With r2SCAN+rVV10, we obtain for BiLiS2 (#67) an ionisation energy of a hydrogen-like donor of 0.7 meV, an effective donor Bohr radius aD of 113.0 Å and a static relative permittivity εr screening a point charge of 93.9.

With r2SCAN, we obtain for BaCl2In2O6Sr3 (#4) an ionisation energy of a hydrogen-like donor of 34.84 meV, an effective donor Bohr radius aD of 13.5 Å and a static relative permittivity εr screening a point charge of 15.4.

Calculations on AgCdGaHgS4 (#7) with r2SCAN yield an ionisation energy of a hydrogen-like donor of 15.5 meV, an effective donor Bohr radius aD of 40.5 Å and a static relative permittivity εr screening a point charge of 11.5.

With r2SCAN, we obtain for S4TeZn5 (#82) an ionisation energy of a hydrogen-like donor of 29.9 meV, an effective donor Bohr radius aD of 26.1 Å and a static relative permittivity εr screening a point charge of 9.2.

Calculations on BiO6RaTeTl (#216) with r2SCAN+rVV10 yield an ionisation energy of a hydrogen-like donor of 2.8 meV, an effective donor Bohr radius aD of 60.1 Å and a static relative permittivity εr screening a point charge of 43.5.

Calculations on NaZnInSeS2 (R3m) with r2SCAN yield an ionisation energy of a hydrogen-like donor of 18.8 meV, an effective donor Bohr radius aD of 30.7 Å and a static relative permittivity εr screening a point charge of 12.4.

Calculations on Ga2MgTe4 (#82) with r2SCAN+rVV10 yield an ionisation energy of a hydrogen-like donor of 54.1 meV, an effective donor Bohr radius aD of 13.0 Å and a static relative permittivity εr screening a point charge of 10.3.

With r2SCAN, we obtain for HfMgN2 (#141) an ionisation energy of a hydrogen-like donor of 2.9 meV, an effective donor Bohr radius aD of 56.4 Å and a static relative permittivity εr screening a point charge of 42.8.

Calculations on S4SiTh (#122) with r2SCAN yield an ionisation energy of a hydrogen-like donor of 74.8 meV, an effective donor Bohr radius aD of 7.2 Å and a static relative permittivity εr screening a point charge of 13.5.

With r2SCAN, we obtain for HoLaO6Tl2 (#7) an ionisation energy of a hydrogen-like donor of 16.5 meV, an effective donor Bohr radius aD of 19.3 Å and a static relative permittivity εr screening a point charge of 22.5.

Calculations on In2O7Zn4 (#194) with r2SCAN yield an ionisation energy of a hydrogen-like donor of 19.7 meV, an effective donor Bohr radius aD of 28.1 Å and a static relative permittivity εr screening a point charge of 13.0.

Calculations on GaIn2O6Sc (#146) with r2SCAN yield an ionisation energy of a hydrogen-like donor of 23.5 meV, an effective donor Bohr radius aD of 20.6 Å and a static relative permittivity εr screening a point charge of 14.8.

With r2SCAN, we obtain for Ca2GeS4Sr (#144) an ionisation energy of a hydrogen-like donor of 27.0 meV, an effective donor Bohr radius aD of 21.2 Å and a static relative permittivity εr screening a point charge of 12.5.

With r2SCAN, we obtain for Mg3BeAl4Si4C9 (Cmcm) an ionisation energy of a hydrogen-like donor of 12.3 meV, an effective donor Bohr radius aD of 28.1 Å and a static relative permittivity εr screening a point charge of 21.1.

Calculations on Hg3Zn3Se4S2 (P-421m) with r2SCAN+rVV10 yield an ionisation energy of a hydrogen-like donor of 5.5 meV, an effective donor Bohr radius aD of 73.8 Å and a static relative permittivity εr screening a point charge of 17.9.

With r2SCAN+rVV10, we obtain for Mg3Se5Sr2 (#166) an ionisation energy of a hydrogen-like donor of 40.8 meV, an effective donor Bohr radius aD of 11.8 Å and a static relative permittivity εr screening a point charge of 14.7.

Calculations on PbO (Pnma) with r2SCAN+rVV10 yield an ionisation energy of a hydrogen-like donor of 6.9 meV, an effective donor Bohr radius aD of 38.3 Å and a static relative permittivity εr screening a point charge of 28.8.

Calculations on B6O13Zn4 (#217) with r2SCAN yield an ionisation energy of a hydrogen-like donor of 222.72 meV, an effective donor Bohr radius aD of 4.6 Å and a static relative permittivity εr screening a point charge of 7.3.

Calculations on LiScS2 (R-3m) with r2SCAN yield an ionisation energy of a hydrogen-like donor of 35.3 meV, an effective donor Bohr radius aD of 10.4 Å and a static relative permittivity εr screening a point charge of 19.0.

Calculations on AgAu3Sc4O8 (R-3m) with r2SCAN yield an ionisation energy of a hydrogen-like donor of 76.4 meV, an effective donor Bohr radius aD of 6.8 Å and a static relative permittivity εr screening a point charge of 13.2.

Calculations on magnesium indium selenide (#74) with r2SCAN+rVV10 yield an ionisation energy of a hydrogen-like donor of 5.2 meV, an effective donor Bohr radius aD of 93.9 Å and a static relative permittivity εr screening a point charge of 14.7.

Calculations on AlAsSe2Zn2 (#21) with r2SCAN yield an ionisation energy of a hydrogen-like donor of 19.9 meV, an effective donor Bohr radius aD of 36.0 Å and a static relative permittivity εr screening a point charge of 10.0.

With r2SCAN+rVV10, we obtain for CuLiLu2Se4 (#160) an ionisation energy of a hydrogen-like donor of 59.1 meV, an effective donor Bohr radius aD of 7.7 Å and a static relative permittivity εr screening a point charge of 15.6.

With r2SCAN, we obtain for GeInN3Zn (#4) an ionisation energy of a hydrogen-like donor of 15.7 meV, an effective donor Bohr radius aD of 40.4 Å and a static relative permittivity εr screening a point charge of 11.3.